DFT results

1. Cs3Tb2Br9 [R-3c]: r2SCAN+rVV10 electric field gradient V_zz at Cs -1.71 ×10²¹ V/m², Cs quadrupolar asymmetry parameter η_Q 0.16, absolute value of the nuclear quadrupole coupling constant of cesium 0.142 MHz, highest nuclear quadrupole resonance frequency of cesium 0.030 MHz
2. SrLaPd [Cmcm]: r2SCAN+rVV10 electric field gradient V_zz at Sr 4.15 ×10²¹ V/m², Sr quadrupolar asymmetry parameter η_Q 0.81, absolute value of the nuclear quadrupole coupling constant of strontium 30.6 MHz, highest nuclear quadrupole resonance frequency of strontium 4.82 MHz, electric field gradient V_zz at La 8.37 ×10²¹ V/m², La quadrupolar asymmetry parameter η_Q 0.06
3. Ca5Sn2Sb6 [Pbam]: r2SCAN+rVV10 electric field gradient V_zz at Sn -1.04 ×10²¹ V/m², Sn quadrupolar asymmetry parameter η_Q 0.76
4. LaAu2Ga [P6_3/mmc]: r²SCAN electric field gradient V_zz at La -2.93 ×10²¹ V/m², La quadrupolar asymmetry parameter η_Q 0.00, absolute value of the nuclear quadrupole coupling constant of lanthanum 14.6 MHz, highest nuclear quadrupole resonance frequency of lanthanum 3.13 MHz, electric field gradient V_zz at Ga 5.03 ×10²¹ V/m², Ga quadrupolar asymmetry parameter η_Q 0.00
5. ordered Rb0.5K1.5ThTe3 [C2/m]: r2SCAN+rVV10 electric field gradient V_zz at Rb 3.35 ×10²¹ V/m², Rb quadrupolar asymmetry parameter η_Q 0.91, absolute value of the nuclear quadrupole coupling constant of rubidium 10.8 MHz, highest nuclear quadrupole resonance frequency of rubidium 6.12 MHz, electric field gradient V_zz at Th -11.0 ×10²¹ V/m², Th quadrupolar asymmetry parameter η_Q 0.75
6. Ti3Pt2Ga [P4/mmm]: r²SCAN electric field gradient V_zz at Ga -9.09 ×10²¹ V/m², Ga quadrupolar asymmetry parameter η_Q 0.00, absolute value of the nuclear quadrupole coupling constant of gallium 37.6 MHz, highest nuclear quadrupole resonance frequency of gallium 18.8 MHz
7. Li2CaCdSb2 [Pmc2_1]: r²SCAN electric field gradient V_zz at Ca -0.52 ×10²¹ V/m², Ca quadrupolar asymmetry parameter η_Q 0.88, absolute value of the nuclear quadrupole coupling constant of calcium 0.512 MHz, highest nuclear quadrupole resonance frequency of calcium 0.101 MHz, electric field gradient V_zz at Cd 5.40 ×10²¹ V/m², Cd quadrupolar asymmetry parameter η_Q 0.85
8. LaBi2Cu2O4Se2 [I4/mmm]: r2SCAN+rVV10 electric field gradient V_zz at O 7.65 ×10²¹ V/m², O quadrupolar asymmetry parameter η_Q 0.93, absolute value of the nuclear quadrupole coupling constant of oxygen 4.73 MHz, highest nuclear quadrupole resonance frequency of oxygen 1.27 MHz, electric field gradient V_zz at Se -9.21 ×10²¹ V/m², Se quadrupolar asymmetry parameter η_Q 0.00